DFT results

1. InUS4 (space group P2/m): r2SCAN+rVV10 electron mass within layers 19 m_e, electron density of states mass 18 m_e, effective density of conduction states at 300 K 2e+21 per cm³, distance to the next conduction band of its spin 0.03 eV, hole density of states mass 25 m_e, effective density of valence states at 300 K 3.2e+21 per cm³
2. rhombohedral rubidium platinum oxide RbPt2O3 (space group R-3m): r2SCAN shifted to the HSE06 gap refractive index at 589 nm (across c) 2.59, refractive index at 589 nm (along c) 2.02
3. triclinic Ba2PuO5(OH) (space group P1): r2SCAN effective density of valence states at 300 K 2.7e+20 per cm³, distance to the next valence band of its spin 0.15 eV, distance to the valence top of the other spin 0.13 eV
4. orthorhombic rubidium calcium zinc arsenide Rb2CaZnAs2 (space group Ibam): r2SCAN+rVV10 energy above hull 35 meV/atom, cohesive energy 2.72 eV/atom, density 3.97 g/cm³